Relaxed structures from a DFT study of the reaction AlH(CH3)2* → Al(CH3)2* + H* on Al-terminated RuAl(100) precovered with 16.7 O per nm²

They can include metastable forms and reference structures, such as a clean host or a free molecule. Learned potentials proposed many of the starting structures, and made any amorphous part.

A slab (Al48O18Ru36), relaxed in rev-vdW-DF2 with the first 48 atoms held:
102
Lattice="10.7907 0 0 -4.1503 9.9606 0 0 0 27.5" pbc="T T F"
Al 0 0 6
Al 4.15 0.83 6
Al 8.3 1.66 6
Al 1.66 2.49 6
Al 5.81 3.32 6
Al -0.83 4.15 6
Al 3.32 4.98 6
Al 7.471 5.81 6
Al 0.83 6.64 6
Al 4.98 7.471 6
Al -1.66 8.3 6
Al 2.49 9.131 6
Ru 2.075 0.415 7.496
Ru 6.225 1.245 7.496
Ru -0.415 2.075 7.496
Ru 3.735 2.905 7.496
Ru 7.886 3.735 7.496
Ru 1.245 4.565 7.496
Ru 5.395 5.395 7.496
Ru -1.245 6.225 7.496
Ru 2.905 7.056 7.496
Ru 7.055 7.886 7.496
Ru 0.415 8.716 7.496
Ru 4.565 9.546 7.496
Al 0 0 8.993
Al 4.15 0.83 8.993
Al 8.3 1.66 8.993
Al 1.66 2.49 8.993
Al 5.81 3.32 8.993
Al -0.83 4.15 8.993
Al 3.32 4.98 8.993
Al 7.471 5.81 8.993
Al 0.83 6.64 8.993
Al 4.98 7.471 8.993
Al -1.66 8.3 8.993
Al 2.49 9.131 8.993
Ru 2.075 0.415 10.489
Ru 6.225 1.245 10.489
Ru -0.415 2.075 10.489
Ru 3.735 2.905 10.489
Ru 7.886 3.735 10.489
Ru 1.245 4.565 10.489
Ru 5.395 5.395 10.489
Ru -1.245 6.225 10.489
Ru 2.905 7.056 10.489
Ru 7.055 7.886 10.489
Ru 0.415 8.716 10.489
Ru 4.565 9.546 10.489
Al 0.043 0.105 11.849
Al 4.95 7.416 11.824
Al 4.155 0.783 11.949
Al 7.484 5.883 11.924
Al 8.3 1.696 11.96
Al 1.625 2.547 12.021
Al 5.756 3.275 11.975
Al -0.802 4.139 11.981
Al 0.852 6.648 12.004
Al -1.675 8.294 11.958
Al 2.42 9.096 12.001
Al 3.302 4.879 12.084
Ru 7.844 3.795 13.341
Ru 6.857 8.068 13.289
Ru 4.7 9.473 13.291
Ru 1.974 0.412 13.409
Ru 5.492 5.418 13.424
Ru -1.259 6.235 13.392
Ru 0.317 8.711 13.431
Ru 6.259 1.218 13.537
Ru -0.475 2.041 13.484
Ru 3.756 2.625 13.505
Ru 1.192 4.625 13.513
Ru 3.068 7.047 13.476
O 7.71 0.197 14.817
O 6.659 4.539 14.918
O 4.547 6.423 14.957
Al -1.876 8.392 15.212
Al 8.185 2.12 15.344
Al 0.478 6.932 15.374
O 7.102 7.991 15.374
Al 2.899 5.409 15.53
Al 6.323 9.736 15.512
O 9.869 1.477 15.627
Al 5.164 3.396 15.568
O -0.094 8.744 15.648
O 1.556 0.119 15.718
Al 2.194 1.809 15.739
O 0.945 5.164 15.681
O -1.448 6.588 15.657
O 2.329 7.236 15.727
O 3.949 1.759 15.82
O 6.397 2.085 15.771
Al -0.062 3.521 15.812
Al 5.13 0.406 15.876
Al 8.022 5.298 16.03
Al 3.248 8.829 16.1
O 8.959 3.778 16.198
Al 5.778 7.042 16.175
O 3.973 4.37 16.401
O 5.003 8.654 16.51
O 1.201 2.768 16.712
O 2.055 9.64 17.015
O 6.812 5.994 17.069
